Simulation summary

a free-standing (110) film of 6 cation layers cut from tetragonal (P42/nmc) HfO2, indexed on a 3.6 × 3.6 × 5.2 Å cell, with 2 NH3 taken up on each face per 26 Å² cell; LDA on r2SCAN+rVV10 geometries (remark: not checked against measurements; the film left that phase as it relaxed, and what it became depends on the search; the phase may yet survive in DFT; sensitive to the arrangement of H); unsigned vacuum potential jump ΔV_vac between opposite faces: 0.00 eV
Pca2_1 ZrO2 (100) slab in vacuum (6 cation layers), polar axis c, with 1 H2O taken up on each face per 26 Å² cell; PBEsol on r2SCAN+rVV10 geometries (remark: not checked against measurements; sensitive to the arrangement of H); unsigned vacuum potential jump ΔV_vac between opposite faces: 0.00 eV
freestanding (110)-oriented tetragonal Hf0.5Zr0.5O2 (P42/nmc) thin film with a thickness of 2 cation layers, indexed on a 3.6 × 3.6 × 5.2 Å cell, Hf and Zr in alternate planes, with 2 H2O taken up on each face per 26 Å² cell; r2SCAN+rVV10 (remark: not checked against measurements; sensitive to the arrangement of H); unsigned vacuum potential jump ΔV_vac between opposite faces: 0.02 eV